Crystal & Symmetry & Method & Remark & Result \\
\hline
cubic ZnS(110) with a CaI2(0001) overlayer & - & r2SCAN+rVV10 & - & separation work 0.197 J m⁻²; minimum interfacial distance 3.75 Å; interface dipole -0.256 eV \\
LaPd3(100)/AlF3(11-20) stack & - & r2SCAN+rVV10 with HSE06 band edges & this method failed a lab check: a barrier's change between two metals on one substrate & n-SBH 2.79 eV; p-SBH 7.96 eV \\
Ti(0001) coating on LaOCl(001) & - & r2SCAN+rVV10 with HSE06 band edges & - & n-SBH 1.31 eV \\
SrMoO4(001)/ZnO(11-20) interface & - & r2SCAN+rVV10 with HSE06 band edges & - & VBO (SrMoO4 − ZnO) -1.34 eV; CBO (SrMoO4 − ZnO) 1.32 eV \\
hexagonal MoTe2(0001) with a hexagonal MoS2(0001) overlayer & - & r2SCAN+rVV10 & - & separation work 0.326 J m⁻²; minimum interfacial distance 3.64 Å; interface dipole 0.103 eV \\
MgO(100)/LuNiSb(100) interface, lattice match 3 & - & r2SCAN+rVV10 with HSE06 band edges & - & VBO (MgO − LuNiSb) -4.23 eV; CBO (MgO − LuNiSb) 2.12 eV \\
SnSb2Te4(0001)/Ag2BaS2(0001) interface & - & r2SCAN+rVV10 with HSE06 band edges & - & VBO (SnSb2Te4 − Ag2BaS2) 0.337 eV; CBO (SnSb2Te4 − Ag2BaS2) -1.43 eV \\
Ag2SO4(001)/CaF2(111) interface & - & r2SCAN+rVV10 with HSE06 band edges & - & VBO (Ag2SO4 − CaF2) 3.08 eV; CBO (Ag2SO4 − CaF2) -3.25 eV \\
CdCl2/WSTe heterobilayer & - & r2SCAN+rVV10 with HSE06 band edges & this method failed a lab check: barrier for holes & VBO (WSTe − CdCl2) 4.33 eV \\
hexagonal CuI(10-10)/CuInSe2(110) interface & - & r2SCAN+rVV10 with HSE06 band edges & - & VBO (CuI − CuInSe2) -0.0260 eV; CBO (CuI − CuInSe2) 1.83 eV \\
InGaAs2(100) [zincblende (110)] with a Ca2ZnN2(001) overlayer & - & r2SCAN+rVV10 & - & separation work 0.730 J m⁻²; minimum interfacial distance 2.26 Å; interface dipole -2.34 eV \\
Mn6UGe6 & Immm & r2SCAN & the magnetic order is undecided & magnetic moment per atom 0.90 μB per atom \\
Sr2Nb2O7(010)/CuGaSe2(101) interface, lattice match 2 & - & r2SCAN+rVV10 with HSE06 band edges & - & VBO (Sr2Nb2O7 − CuGaSe2) -2.51 eV; CBO (Sr2Nb2O7 − CuGaSe2) 0.183 eV \\
Hf(0001) with a PtCoO2(01-12) overlayer & - & r2SCAN+rVV10 & - & separation work 4.68 J m⁻²; minimum interfacial distance 2.16 Å; work function difference (PtCoO2 minus Hf) 0.401 eV \\
ZnTiO3(0001)/CaGa4O7(20-1) interface & - & r2SCAN+rVV10 with HSE06 band edges & - & VBO (ZnTiO3 − CaGa4O7) -0.180 eV; CBO (ZnTiO3 − CaGa4O7) 0.0955 eV \\
BaSi2O5(100) with a ZnSe(111)A overlayer & - & r2SCAN+rVV10 & - & separation work 0.469 J m⁻²; minimum interfacial distance 2.01 Å; interface dipole 1.76 eV \\
Fd-3m MgCu2(111) on P63/mmc Ru(0001) & - & r2SCAN+rVV10 & - & separation work 4.26 J m⁻²; minimum interfacial distance 2.57 Å; work function difference (MgCu2 minus Ru) -0.374 eV \\
Pnma SrZnO2(001) on I-42d ZnSnAs2(101) & - & r2SCAN+rVV10 with HSE06 band edges & - & VBO (SrZnO2 − ZnSnAs2) -2.69 eV; CBO (SrZnO2 − ZnSnAs2) 0.522 eV \\
Er2O2Se(0001) with a NiMnSb(111) overlayer & - & r2SCAN+rVV10 & this method failed a lab check: work of separation & separation work 0.988 J m⁻² \\
hexagonal GaN(11-20) with an InPO4(011) overlayer & - & r2SCAN+rVV10 & - & separation work 1.11 J m⁻²; minimum interfacial distance 1.93 Å; interface dipole 0.471 eV \\
PbS(100) with a FeB(110) overlayer & - & r2SCAN+rVV10 & this method failed a lab check: work of separation & separation work 1.22 J m⁻² \\
Ag(111) coating on La-terminated La2SiO5(010) & - & r2SCAN+rVV10 with HSE06 band edges & - & n-SBH 2.81 eV \\
Bi2Te2Se(0001) with a KPrS2(10-11) overlayer, lattice match 2 & - & r2SCAN+rVV10 & - & separation work 0.220 J m⁻²; minimum interfacial distance 3.24 Å; interface dipole -0.723 eV \\
Fm-3m CsH(100) on Fm-3m MgO(100) & - & r2SCAN+rVV10 with HSE06 band edges & - & VBO (CsH − MgO) 1.33 eV; CBO (CsH − MgO) -2.14 eV \\
Pm-3n Nb3Ge(110) on Pnma CaTiO3(100) & - & r2SCAN+rVV10 with HSE06 band edges & this method failed a lab check: a barrier's change between two metals on one substrate & n-SBH 0.183 eV; p-SBH 3.74 eV \\
CaB2O4(101) with a CaGa2As2(11-20) overlayer & - & r2SCAN+rVV10 & - & separation work 0.635 J m⁻²; minimum interfacial distance 2.23 Å; interface dipole 0.0143 eV \\
Sc0.8In0.2O1.5/4H-SiC stack & - & r2SCAN with hybrid band edges & a learned potential made the glass; this method failed a lab check: barrier for electrons & electron injection barrier -0.301 eV \\
Bi2Se3(0001)/HfGeTe4(010) interface & - & r2SCAN+rVV10 with HSE06 band edges & - & VBO (Bi2Se3 − HfGeTe4) -0.987 eV; CBO (Bi2Se3 − HfGeTe4) -1.42 eV \\
Im-3m Ta(110) on R-3m RbDyO2(0001) & - & r2SCAN+rVV10 with HSE06 band edges & this method failed a lab check: a barrier's change between two metals on one substrate; 4f levels left out & n-SBH 4.31 eV; p-SBH 0.724 eV \\
Si2CN4(100) with an InBi(001) overlayer & - & r2SCAN+rVV10 & this method failed a lab check: work of separation & separation work 0.356 J m⁻² \\
BaGeO3(001)/MgF2(101) interface & - & r2SCAN+rVV10 with HSE06 band edges & - & VBO (BaGeO3 − MgF2) 2.21 eV; CBO (BaGeO3 − MgF2) -1.92 eV \\
ZrO2/Ca interface & - & r2SCAN & a learned potential made the glass & Φ_m,vac (separated metal slab) 2.89 eV \\